DFT results

Calculations on interstitial H in the Rh(111) subsurface (6 H adatoms per cell (10.6 nm⁻²), the most weakly bound one moved to its preferred site between 2.15 and 4.3 Å deep while the rest remain adsorbed) with rev-vdW-DF2 yield a greatest distance moved by a host atom under the combined influence of the cell's H atoms of 0.07 Å and an E_strain of the host lattice (whole cell, due to all H atoms) of 0.17 eV.

With rev-vdW-DF2, we obtain for interstitial C in the subsurface of Ni/Si-terminated NiSi(111) (axes b < a < c, 1.3 C atoms/nm², most stable site up to 2.15 Å deep) (remark: a host atom moved far off its site) a maximum displacement of the host atoms of 1.49 Å and an energy cost of distorting the host lattice of 1.37 eV.